crystal  space group  system  functional  calculated energy band gap [eV]  measured
WMo2Si6  C222, #21  -  PBE0  1.1  -
CoAgAl2  P4/mmm, #123  -1% biaxial strain in the (001) plane  WC  0.0  -
ordered Mg0.5Zn0.5O  R-3m, #166  -  DFT-LDA  2.6  Mg0.5Zn0.5O (alloy): band gap 4.5 eV (film)
HfAl  P-6m2, #187  -  r2SCAN meta-GGA  0.0  -
ordered In1.5Ga0.5O3  R3, #146  -  HSEsol  2.6  -
TiVS4  -  sheet  HSEsol  0.0  -
ordered Ge0.3125Si0.6875  Pm, #6  -  r²SCAN0  1.6  -
LaNiAl2  Cmmm, #65  +0.75% biaxial strain in the (001) plane  DFT (PBEsol)  0.0  -
In4Ga3BN8  Pm, #6  -  HSE06@PBE  1.3  -
ordered ZnS0.875Se0.125  Pm, #6  +3% uniaxial strain along [010], other dimensions held  HSE06@PBE  2.8  -
CsBiO3  Pm-3m, #221  -2.4% uniaxial strain along [001]  DFT-LDA  0.0  -
Sc3InAl2N6  P4mm  +0.8% biaxial strain in the (001) plane  DFT (PBEsol)  0.4  -